DFT results

orthorhombic YNi6Al6 (space group Immm) | r2SCAN | shear elastic modulus: 88.7 GPa | Young's modulus of elasticity: 223 GPa | lateral contraction ratio ν: 0.26 | density: 5.77 g/cc | modulus of hydrostatic compression: 152 GPa | universal anisotropic index: 0.47